Simulation summary

Crystal  Space group  Case  Theory  Result
In2Ga2Hf5O16  C2/m  -  HSE06  calculated least direct gap 5.00 eV
BiInSe2  R-3m  -  r2SCAN  formation energy -0.43 eV/atom
La2AsI2  R-3m  -  vdW-DF3-opt2  formation energy -1.59 eV/atom
ScMg3Si4  Pmm2  -  r2SCAN  bulk modulus 78 GPa
V2Mn5Co2Al3  P-3m1  (01-14) surface plane  r2SCAN  work function 4.70 eV
FeAl3N4  P6_3mc  -  PBEsol  volume 10.7 Å³/atom
AgZn2InSe4  I-4  (103) surface plane  r2SCAN+rVV10  surface energy 0.58 J/m2
K4ZnGa12P10  I-43m  temperature: 600, bands: hse06, carriers: electrons, doping: 19  strained cells' levels (r2SCAN, without spin-orbit coupling)  electrons' deformation potential 1.7 eV